Calculated properties

Task: estimate the SevenNet-0 (machine-learned potential) result for a neutral magnesium monovacancy in MgPt₅Ga in P4/mmm (28-atom simulation cell, with respect to the elemental phases).
Answer: E_form 3.57 eV

Q: What does TASK give for the CaYAuGe(110) surface in F4̄3m (5.0 Å thick)?
A: The electron affinity is 1.91 eV.

Task: estimate the DFT-PBEsol result for a neutral calcium interstitial in Ba₃CaRu₂O₉ in P6₃/mmc (periodic cell with 30 atoms) (remark: not the ground state; doubtful: a missing or small moment may come from starting with too little spin, or none).
Answer: net spin magnetic moment per cell 6 Bohr magnetons and maximum spin magnetic moment on a single atom 0.968 Bohr magnetons

Q: What does DFT (LDA) give for Zn substituting for Cu (next to 4 Al and 10 Cu) in Ru2Cu7Al3 in P3m1 (3.57% Zn)?
A: The D(E) averaged from about 0.4 eV below to about 0.4 eV above EF is 0.508 states/eV per atom.

Task: estimate the hybrid DFT (HSE06) result for the ordered Mg₀.₂Cd₀.₈Se(100) surface in I4̄ (9.6 Å thick).
Answer: calculated direct gap Eg,dir 1.716 eV

Q: What does DFT (r2SCAN) give for In₄Nb₂VPO₁₆ in Imm2 (remark: doubtful)?
A: The direction-averaged hole mass mh (harmonic mean) is 2.531 mₑ.

Q: What does PET-OMat-S (machine-learned potential) give for ordered Ta₀.₅Nb₂.₅Te₄ in Pm?
A: The polycrystalline shear wave velocity is 2.121 km/s and the θD^el is 235.2 K.

Task: estimate the GAM result for a substitutional gallium impurity at the silicon site in wurtzite-stannite Cu₂HgSiSe₄ (1 in every 4 substituted).
Answer: energy of substitution -0.20 eV

Task: estimate the DFT-PBEsol result for the (10-11) surface of AgCu2Al4 in R-3m (12.0 Å film).
Answer: D(E) averaged from about 0.2 eV below to about 0.2 eV above EF 0.353 states/eV per atom

Task: estimate the vdW-DF-cx result for Hf₄Ti₄NiPd₃ in Pm (remark: doubtful: it includes the strain energy of another functional's geometry).
Answer: E_form -0.36 eV per atom

Q: What does HLE17 give for Ac₂MnO₂Se₂ in P1̄?
A: The maximum spin magnetic moment on a single atom is 4.539 Bohr magnetons.

Q: What does DFT-PBEsol give for the BaAu₂SiSe₄(001) surface in I222 (12.4 Å thick)?
A: The calculated E_gap is 1.06 eV.

Q: What does DFT-PBEsol give for EuF₃ (europium(III) fluoride) in Pnma?
A: The maximum spin magnetic moment on a single atom is 5.984 Bohr magnetons.

Task: estimate the r2SCAN+D3(BJ) result for a substitutional selenium impurity at the sulfur site in V₂CS₂ in R3̄m (1 in every 14 substituted).
Answer: D(E) averaged from about 0.4 eV below to about 0.4 eV above EF 0.354 states/eV per atom

Task: estimate the BEEF-vdW result for a neutral Mn-on-Ag antisite in Mn2Pd9Ag in P4/mmm (48-atom cell).
Answer: D(E) averaged from about 0.4 eV below to about 0.4 eV above EF 0.880 states/eV per atom, spin polarization near the Fermi level -9.47 %, net spin magnetic moment per cell 45.05 Bohr magnetons and maximum spin magnetic moment on a single atom 4.046 Bohr magnetons

Q: What does DFT (LDA) give for the CaMgCu₂P₂(112̄0) surface in P3̄m1 (5.9 Å thick) (remark: doubtful: it includes the strain energy of another functional's geometry)?
A: The surface energy is 1.31 J m⁻².

Task: estimate the DFT-PBEsol result for the (0001) surface of Mg2PdAl in P63/mmc (8.6 Å film).
Answer: D(E) averaged from about 0.2 eV below to about 0.2 eV above EF 0.302 states/eV per atom

Task: estimate the PET-OMat-S (machine-learned potential) result for V₅Se₂S₂ in C2/m.
Answer: K0 103 GPa

Q: What does DFT (r2SCAN) give for ZnVF₅ in C2/c?
A: The maximum spin magnetic moment on a single atom is 1.631 Bohr magnetons.

Q: What does DFT (r2SCAN) give for CuZnAs in Cmc21?
A: The D(E) averaged from about 0.4 eV below to about 0.4 eV above EF is 0.072 states/eV per atom.

Task: estimate the HISS result for the Nb₃Ag₂(110) surface in I4/mmm (9.5 Å thick).
Answer: calculated E_gap 0.00 eV

Task: estimate the AM05 result for a free-standing 2D crystal of ZrSnSe₄.
Answer: ionisation energy 5.97 eV

Q: What does DFT (LDA) give for Sr₂CaAu₂ in P4/mbm?
A: The D(E) averaged from about 0.4 eV below to about 0.4 eV above EF is 0.576 states/eV per atom.

Q: What does DFT-PBEsol give for PtPd2Al in I4/mcm (remark: without LO-TO splitting)?
A: The highest phonon wavenumber at q = 0 (without LO–TO splitting) is 312 cm⁻¹.

Task: estimate the hybrid DFT (HSE06) result for the (0001) face of SnTe₂ (tin ditelluride) in P3̄m1 (5.7 Å thick) (remark: doubtful).
Answer: electron affinity 5.47 eV

Q: What does SevenNet-0 (machine-learned potential) give for a free-standing 2D crystal of ordered Zr₀.₇₅Ti₀.₂₅Te₂ in R3̄m (1 monolayer) (remark: doubtful: it includes the strain energy of another functional's geometry)?
A: The E_form is -0.86 eV per atom.

Q: What does hybrid DFT (HSE06) give for a substitutional antimony impurity at the tin site in Pt₉ZnSn₂ in P4/mmm (1 in every 8 substituted)?
A: The D(E) averaged from about 0.4 eV below to about 0.4 eV above EF is 0.407 states/eV per atom.

Task: estimate the N12 result for the CsPdBr₃(110) surface in C2/c (12.7 Å thick).
Answer: ionisation energy 4.88 eV

Q: What does hybrid DFT (HSE06) give for the SrYAgSSe₂(110) surface in Cmcm (11.8 Å thick)?
A: The ionisation energy is 5.54 eV.

Task: estimate the hybrid DFT (HSE06) result for the Ba₂NiO₄(001) surface in I4/mmm (19.3 Å thick) (remark: doubtful: it includes the strain energy of another functional's geometry).
Answer: surface energy 0.29 J m⁻²

Task: estimate the DFT-PBEsol result for the ordered Cd₀.₂Hg₀.₄Zn₀.₄Se(100) surface in I4̄m2 (8.3 Å thick).
Answer: ionisation energy 5.40 eV

Q: What does hybrid DFT (HSE06) give for a (100) film of Pt4In (about 9 Å thick ({310} on the underlying cubic axes), with Ni for the outermost Pt) (remark: doubtful)?
A: The WF is 4.36 eV.